Simulation summary

monoclinic Co2Pt9 in C2/m by DFT-r2SCAN -> formation energy -0.1 eV per atom
hexagonal Cd3Zn in P63/mmc, face: (0 0 1) by r2SCAN+rVV10 (remark: with most of the surface rearranged) -> share of the equilibrium shape on {0001} 33 %